Simulation summary

According to rVV10, orthorhombic BrErSe (space group #59) (remark: not the ground state) has a maximum atom-resolved spin moment of 2.787 μB. According to vdW-DF3-opt1, rhombohedral Ba2Pt (space group #166) has a N(E) within ~0.2 eV of E_F of 0.510 states/eV per atom and a Fermi velocity averaged over the Fermi surface of 4.170 10⁵ m/s. According to AM05, hexagonal GaPdY (space group #189) ((0001)-plane biaxial strain: -2.4%) (remark: doubtful) has a N(E) within ~0.2 eV of E_F of 0.688 states/eV per atom. At the PET-MAD-S 1.6+D3(BJ) (machine-learned potential) level, BaSnF6 (space group Fm-3m) (-1.6% biaxial strain in the (111) plane) shows a strain energy of 0.403 meV atom⁻¹ and a mean in-plane normal stress in the tension-positive convention of -0.215 GPa. According to DFT-PBEsol, TiNb2Mn3 (space group P4/mmm) (+3.6% uniaxial strain along [001]) has a maximum atom-resolved spin moment of 0.002 μB, a strain energy of 17.59 meV atom⁻¹ and a σ_uniaxial (tensile > 0) of 11.80 GPa. At the DFT-PBEsol level, trigonal AlGa2P3 (space group #156) shows a harmonic mean of the directional hole effective masses of 0.258 m_0. According to DFT-r2SCAN, monoclinic silver antimony disulfide (space group #15) ((100)-plane biaxial strain: -2.4%) has an effective mass of electrons of 0.56 m_0. According to DFT (LDA), rhombohedral GeSb2Se2Te2 (space group #166) (at p = 2 GPa) has a N(E) within ~0.2 eV of E_F of 0.452 states/eV per atom. At the HISS level, rhombohedral B2GeMnO6 (space group #148) (FM state) shows a maximum atom-resolved spin moment of 4.533 μB. According to DFT-r2SCAN, orthorhombic HfS4Sr2 (space group #55) has a polycrystalline transverse sound velocity of 2.631 km/s and a Debye temperature derived from elastic moduli of 298.2 K. At the DFT-PBEsol level, monoclinic La2LiNbO6 (space group #14) ((001)-plane biaxial strain: +1.2%) shows a V/N of 12.8 Å^3/atom. According to DFT-r2SCAN, cubic Au3Mo4O12 (space group #204) ((001)-plane biaxial strain: +2%) (remark: doubtful) has a shortest center-to-vertex distance in the Au coordination polyhedron of 2.322 Å and a d_max from Au to its first coordination shell of 2.379 Å. At the rev-vdW-DF2 level, monoclinic HfSe2Te6V2Zr (space group #6) shows a heat of formation of -0.65 eV/atom. According to optB88-vdW, hexagonal Al3CoTa2 (space group #194) (remark: doubtful: it includes the strain energy of another functional's geometry) has a heat of formation of -0.38 eV/atom. At the r2SCAN+D3(BJ) level, rhombohedral FITeZr (space group #160) shows a bulk modulus B_0 of 35 GPa. At the DFT-HSE06 level, trigonal BaIrO6Pb (space group #149) shows a net magnetization of 0.33 μ_B/atom. At the MACE-MPA-0 (machine-learned potential) level, tetragonal AsTeU (space group #129) shows a lowest zone-center optical phonon frequency (negative if imaginary) of 55.64 1/cm. According to HSE06+D3, rhombohedral NiPt3S8 (space group #166) ((10-10)-plane biaxial strain: +0.8%) has a computed minimum direct band gap of 1.166 eV, a strain energy of 0.692 meV atom⁻¹ and a mean in-plane normal stress in the tension-positive convention of 0.830 GPa. At the DFT-r2SCAN level, a 2D form of B3GaN2P2 (uniaxial strain ε_yy = -1%, y in-plane and ⊥ shortest lattice vector) shows an ionisation energy of 5.33 eV. At the DFT-HSE06 level, monoclinic Au6In2Pd (space group #12) shows a N(E) within ~0.2 eV of E_F of 0.230 states/eV per atom. According to PBEsol+D3(BJ), CuCNS (space group P63mc) (+2.25% shear strain between [0001] and [11-20]) has a harmonic mean of the directional hole effective masses of 0.818 m_0. According to PET-OMAD-S (machine-learned potential), cubic ordered Sn0.5Si2.5N4 (space group #216) has a hardness (Vickers, empirical estimate) of 28.43 GPa, a longitudinal sound velocity v_l (polycrystalline) of 10.45 km/s, a polycrystalline transverse sound velocity of 6.234 km/s and a Debye temperature derived from elastic moduli of 984.4 K. At the DFT-r2SCAN level, tetragonal CrFe5Ga2 (space group #139) (remark: doubtful: it relaxed to a cell whose proportions differ from the given one's by over 8%) shows a V/N of 12.3 Å^3/atom. According to optB88-vdW, tetragonal CuGa4Ir3La2 (space group #115) ((110)-plane biaxial strain: -1%) has a N(E) within ~0.2 eV of E_F of 0.717 states/eV per atom.